Simulation summary

| Crystal | Case | Method | Remark | Result |
|---|---|---|---|---|
| C on O's site with added H near the interface of amorphous SiO2 on amorphous InGaZnO4 (model 2) | 6.6 Å into the amorphous InGaZnO4 from interface 1 | HSE06 | one site in one model; the passivant doesn't stay bonded at the defect | total spin magnetization in charge state 0 1 Bohr magnetons; Hirshfeld spin population of the most spin-polarized atom, C, charge state 0 0.62 Bohr magnetons |
| P on C's site near the interface of SiO2 on the polar faces of 4H-SiC | 1.2 Å into the 4H-SiC from interface 1, the Si face, (0001), of 4H-SiC against SiO2, at a site bonded to 4 Si | HSE06 | one site in one model; its depth differs with its charge | total spin magnetization in charge state -1 0.00 Bohr magnetons; nearest-neighbour distance of the P atom (P–Si), q = -1 2.185 Å; IAO charge of the P atom, charge state -1 -0.33 e |
| interstitial H near the interface of pseudomorphic In0.5Ga0.5As on InP(001) | 3.4 Å into the InP from interface 1, bonded to 1 P at charge +1, bonded to 1 In at charge -1 | HSE06 | one site in one model; its depth differs with its charge | total spin magnetization in charge state +1 0.00 Bohr magnetons; nearest-neighbour distance of the H atom (H–P), q = +1 1.417 Å; IAO charge of the H atom, charge state +1 -0.04 e |
| V_O–Cl complex near the a-HfO2/a-SiO2 interface | 0.3 Å into the amorphous HfO2 from interface 1 | HSE06 | one site in one model | total spin magnetization in charge state +1 0.00 Bohr magnetons; nearest-neighbour distance of the Cl atom (Cl–Si), q = +1 2.073 Å; IAO charge of the Cl atom, charge state +1 -0.18 e |
| V_O+H near the a-Al2O3/ZnO(11-20) interface | 0.5 Å into the amorphous Al2O3 from interface 1 | HSE06 | one site in one model | total spin magnetization in charge state +1 0.00 Bohr magnetons; nearest-neighbour distance of the H atom (H–Al), q = +1 1.686 Å; IAO charge of the H atom, charge state +1 -0.30 e |
| interstitial oxygen near the interface between HfO2 and Si(001) | 0.5 Å into the amorphous HfO2 from interface 1, the upper (001) face of Si against HfO2, bonded to 1 Hf + 2 Si at charge 0, bonded to 1 Hf + 1 Si at charge -2 | HSE06 | one site in one model | total spin magnetization in charge state -2 0.00 Bohr magnetons; nearest-neighbour distance of the O atom (O–Si), q = -2 1.598 Å; IAO charge of the O atom, charge state -2 -0.85 e |
| O vacancy near the interface between amorphous Al2O3 and monolayer WSe2, Al2O3 on top | 4.8 Å into the amorphous Al2O3 from interface 1, at a site bonded to 3 Al | HSE06+D3(BJ) | one site in one model | total spin magnetization in charge state 0 0.00 Bohr magnetons; shortest Al–Al internuclear distance across the vacancy with defect charge q = 0 2.70 Å |
| N on O's site near the interface of SiO2 on the polar faces of GaN | 2.6 Å into the amorphous SiO2 from interface 2, the N face, (000-1), of GaN against SiO2, at a site bonded to 2 Si | HSE06 | one site in one model | total spin magnetization in charge state +1 0.00 Bohr magnetons; nearest-neighbour distance of the N atom (N–O), q = +1 1.473 Å; IAO charge of the N atom, charge state +1 -0.63 e |
| nearest-neighbor O_Se–O_Se pair on opposite sides of a free-standing 2H-MoSe2 monolayer | - | HSE06 | such sites, shapes and spins missed their lab check | net magnetic moment from spin at q = 0 0.0 Bohr magnetons; net magnetic moment from spin at q = -1 1 Bohr magnetons |
| interstitial Si near the interface of SiO2 on Si(001) (model 3) | 2.3 Å into the amorphous SiO2 from interface 1, bonded to 2 O + 2 Si at charge +2, bonded to 3 Si at charge -2 | HSE06 | one site in one model; the defect moves or rebonds away from this site; its depth differs with its charge | total spin magnetization in charge state +1 1 Bohr magnetons; nearest-neighbour distance of the Si atom (Si–O), q = +1 1.821 Å; IAO charge of the Si atom, charge state +1 0.41 e; Hirshfeld spin population of the most spin-polarized atom, Si, charge state +1 0.43 Bohr magnetons |
| H interstitial near the Al2O3/In0.5Ga0.5As(110) interface | 6.0 Å into the amorphous Al2O3 from interface 2, the lower (110) face of In0.5Ga0.5As against Al2O3, bonded to 1 O at charge +1, bonded to 2 Al at charge -1 | HSE06 | one site in one model; its depth differs with its charge | total spin magnetization in charge state -1 0.00 Bohr magnetons; nearest-neighbour distance of the H atom (H–Al), q = -1 1.748 Å; IAO charge of the H atom, charge state -1 -0.26 e |
| interstitial H near the interface of Si3N4 on Si(111) | 3.1 Å into the amorphous Si3N4 from interface 2, bonded to 2 Si at charge +1, bonded to 1 Si at charge -1 | HSE06 | one site in one model; the H stays a proton, with its electrons on the stack's own atoms | total spin magnetization in charge state 0 1 Bohr magnetons; nearest-neighbour distance of the H atom (H–N), q = 0 1.000 Å; IAO charge of the H atom, charge state 0 0.33 e; Hirshfeld spin population of the most spin-polarized atom, Si, charge state 0 0.26 Bohr magnetons |
| Ge monovacancy near the interface between Al2O3 and Ge(001) | 7.6 Å into the Ge from interface 1, the upper (001) face of Ge against Al2O3, at a site bonded to 4 Ge | HSE06 | one site in one model | total spin magnetization in charge state -4 0.00 Bohr magnetons; shortest Ge–Ge internuclear distance across the vacancy with defect charge q = -4 2.98 Å |
| oxygen vacancy near the a-SiO2/β-Ga2O3(010) interface | 3.1 Å into the amorphous SiO2 from interface 1, at a site bonded to 2 Si | HSE06 | one site in one model | total spin magnetization in charge state 0 0.00 Bohr magnetons; shortest Si–Si internuclear distance across the vacancy with defect charge q = 0 2.36 Å |
| O vacancy near the interface of HfO2/SiO2 on Si(001) (model 2) | 1.1 Å into the amorphous HfO2 from interface 3, the second interface of SiO2 with HfO2, at a site bonded to 2 Hf + 1 Si | HSE06 | one site in one model | total spin magnetization in charge state +1 1 Bohr magnetons; shortest Si-Hf distance across the vacancy in charge state +1 3.18 Å; Hirshfeld spin population of the most spin-polarized atom, Si, charge state +1 0.43 Bohr magnetons |
| V_Ga near the interface of HfO2 with the (0001) face of GaN | 0.9 Å into the GaN from interface 1, the Ga face, (0001), of GaN against HfO2, at a site bonded to 3 N + 1 O | HSE06 | one site in one model | total spin magnetization in charge state -1 2 Bohr magnetons; shortest O-N distance across the vacancy in charge state -1 3.42 Å; Hirshfeld spin population of the most spin-polarized atom, N, charge state -1 0.76 Bohr magnetons |
| near-interfacial H_i defect in a heterostructure of HfO2/SiO2 on Si0.75Ge0.25(001) epitaxially strained to Si | 1.4 Å into the amorphous SiO2 from interface 1, the upper (001) face of Si0.75Ge0.25 against SiO2, bonded to 2 Si at charge +1, bonded to 1 Si at charge -1 | HSE06 | one site in one model; its rebonding leaves an atom further out short of a bond | total spin magnetization in charge state -1 0.00 Bohr magnetons; nearest-neighbour distance of the H atom (H–Si), q = -1 1.499 Å; IAO charge of the H atom, charge state -1 -0.19 e |
| Ge dangling bond (backed by two Ge and one Si) with added SH near the interface of SiO2 on relaxed Si0.25Ge0.75(001) | 0.5 Å into the Si0.25Ge0.75 from interface 2 | HSE06 | one site in one model; its depth differs with its charge | total spin magnetization in charge state 0 0.00 Bohr magnetons |
| one He atom on free-standing graphene with a four-atom hole (one C and its three neighbours) | at the transition state for passing through | r2SCAN+rVV10 | the spin state depends on the k-mesh | net spin magnetic moment μs 1 Bohr magnetons |
| O on N's site with added H near the interface of pseudomorphic Al0.25Ga0.75N on GaN(0001) | 4.2 Å into the GaN from interface 1, the Ga face, (0001), of GaN against Al0.25Ga0.75N | HSE06 | one site in one model; the passivant doesn't stay bonded at the defect | total spin magnetization in charge state 0 0.00 Bohr magnetons |
| Si vacancy near the SiO2/Si0.75Ge0.25(001) interface (Si0.75Ge0.25 strained to Si) | 3.5 Å into the Si0.75Ge0.25 from interface 1, at a site bonded to 1 Ge + 3 Si | HSE06 | one site in one model; the defect moves or rebonds away from this site | total spin magnetization in charge state +2 0.00 Bohr magnetons; shortest Si–Si internuclear distance across the vacancy with defect charge q = +2 2.37 Å |
| V_O + 2F defect close to the a-SiO2/1L-MoS2 interface | 1.8 Å into the amorphous SiO2 from interface 1 | HSE06+D3(BJ) | one site in one model | total spin magnetization in charge state 0 0.00 Bohr magnetons |
| oxygen vacancy near the a-La2O3/a-SiO2 interface | 5.8 Å into the amorphous SiO2 from interface 2, at a site bonded to 2 Si | HSE06 | one site in one model | total spin magnetization in charge state 0 0.00 Bohr magnetons; shortest Si–Si internuclear distance across the vacancy with defect charge q = 0 2.49 Å |
| an N vacancy with added 2 F near the interface of Al2SiO5 on GaN(0001) | 1.5 Å into the GaN from interface 1, the Ga face, (0001), of GaN against Al2SiO5 | HSE06 | one site in one model | total spin magnetization in charge state +1 0.00 Bohr magnetons |
| N on O's site near the interface of amorphous Al2O3 on amorphous InGaZn4O7 | 6.4 Å into the amorphous InGaZn4O7 from interface 1, at a site bonded to 1 Ga + 1 In + 2 Zn | HSE06 | one site in one model | total spin magnetization in charge state +2 1 Bohr magnetons; nearest-neighbour distance of the N atom (N–O), q = +2 1.357 Å; IAO charge of the N atom, charge state +2 -0.35 e; Hirshfeld spin population of the most spin-polarized atom, N, charge state +2 0.65 Bohr magnetons |
| C_O + H near the interface of amorphous Al2O3 on amorphous InGaZnO4 | 0.1 Å into the amorphous InGaZnO4 from interface 2 | HSE06 | one site in one model; its depth differs with its charge | total spin magnetization in charge state 0 1 Bohr magnetons; Hirshfeld spin population of the most spin-polarized atom, C, charge state 0 0.57 Bohr magnetons |
| V_O–S complex near the a-HfO2/a-In2O3 interface | 5.4 Å into the amorphous HfO2 from interface 1 | HSE06 | one site in one model; the defect moves or rebonds away from this site | total spin magnetization in charge state +5 1 Bohr magnetons; nearest-neighbour distance of the S atom (S–O), q = +5 1.505 Å; IAO charge of the S atom, charge state +5 1.31 e; Hirshfeld spin population of the most spin-polarized atom, S, charge state +5 0.46 Bohr magnetons |
| oxygen vacancy near the interface between amorphous Al2O3 and SnO(001) | 2.6 Å into the amorphous Al2O3 from interface 2, at a site bonded to 3 Al | HSE06+D3(BJ) | one site in one model | total spin magnetization in charge state +2 0.00 Bohr magnetons; shortest Al–Al internuclear distance across the vacancy with defect charge q = +2 3.05 Å |
| one fluorine atom on free-standing monolayer hexagonal BN with a six-atom pore (one missing hexagon) | where it lands | HSE06-D3(BJ) on r2SCAN+rVV10 geometries | - | net spin magnetic moment μs 1 Bohr magnetons; theoretical Γ–Γ electronic gap with 66 membrane atoms per supercell 0.46 eV |
| O interstitial near the Al2O3/Al0.25Ga0.75N(0001) interface | 0.5 Å into the Al0.25Ga0.75N from interface 1, the Ga face, (0001), of Al0.25Ga0.75N against Al2O3, bonded to 1 Al + 3 Ga at charge +2, bonded to 1 Al + 2 Ga at charge -2 | HSE06 | one site in one model | total spin magnetization in charge state 0 0.00 Bohr magnetons; nearest-neighbour distance of the O atom (O–N), q = 0 1.462 Å; IAO charge of the O atom, charge state 0 -0.52 e |
| an As vacancy near the interface of HfO2 on GaAs(110) | 3.1 Å into the GaAs from interface 1, the upper (110) face of GaAs against HfO2, at a site bonded to 4 Ga | HSE06 | one site in one model; the defect moves or rebonds away from this site | total spin magnetization in charge state +1 0.00 Bohr magnetons; shortest Ga–Ga internuclear distance across the vacancy with defect charge q = +1 3.48 Å |
| an O vacancy with added 2 F near the interface of Si4O5N2 on Si(001) | 0.3 Å into the amorphous Si4O5N2 from interface 1 | HSE06 | one site in one model; its depth differs with its charge | total spin magnetization in charge state +1 1 Bohr magnetons; Hirshfeld spin population of the most spin-polarized atom, Si, charge state +1 0.52 Bohr magnetons |